Computed values

crystal, case, method, displacement of Mn from the lattice site [Å]
4H-SiC, "Mn on C's site, 4H polytype, quasi-cubic (k) C site, charge +1, 2 unpaired electrons, Mn relaxed off the site, like an interstitial beside a vacancy", DFT-r2SCAN, 1.03